monoclinic Tb$_2$Mo$_3$Si$_4$ (010) surface [P2$_1$/c, No. 14], d$_{slab}$ = 3.4 Å | DFT-r2SCAN | calculated band gap 0.00 eV; vs experiment: bulk Tb2Mo3Si4 (P21/c): band gap 0 eV (a metal, no gap)
hexagonal Hf$_3$O [P6$_3$22, No. 182], substitutional fluorine on the oxygen site (FO), 1 of 6 replaced | DFT-r2SCAN | a-axis length 5.595 angstrom | unit-cell edge length c 5.102 angstrom | average distance from the dopant site to its 6 nearest neighbors 2.331 angstrom | change in average atomic volume 0.936 %
La2Pd4NiSb3 [P-4m2], neutral La vacancy, 30-atom cell, from the pure elements | DFT-PBEsol | ΔE$_f$ 4.25 eV
CoPt9Sn2 [P4/mmm], neutral Co-on-Sn antisite, 24-atom cell | DFT-PBEsol (remark: not the ground state; doubtful) | M$_{tot}$ per cell 10.24 μB